Computed values

Calculations on the (100) surface of strontium zirconium titanium oxide Sr$_{2}$ZrTiO$_{6}$ (space group I4/m) (5.6 Å slab) with DFT (LDA) yield an average nearest-neighbor distance of 1.986 Å, a vertical distance between the film's topmost and bottommost nuclei of 4.730 Å and a minimum nearest-neighbour distance of 1.751 Å. Calculations on the (100) surface of magnesium zinc oxide Mg$_{5}$ZnO$_{6}$ (space group C2/m) (12.7 Å slab) with DFT (PBEsol) yield an average nearest-neighbor distance of 2.098 Å, a vertical distance between the film's topmost and bottommost nuclei of 10.66 Å and a minimum nearest-neighbour distance of 2.081 Å. Calculations on ordered GeS$_{0.5}$Te$_{0.5}$ (010) (space group Cm) (6.0 Å slab) with DFT (PBEsol) yield an average nearest-neighbor distance of 2.485 Å, a vertical distance between the film's topmost and bottommost nuclei of 4.146 Å and a minimum nearest-neighbour distance of 2.227 Å. Calculations on the (110) surface of V-Mn compound VMn (space group Pm$\bar{3}$m) (4.0 Å slab) with DFT (LDA) (remark: doubtful) yield an average nearest-neighbor distance of 2.267 Å, a vertical distance between the film's topmost and bottommost nuclei of 1.902 Å and a minimum nearest-neighbour distance of 2.267 Å.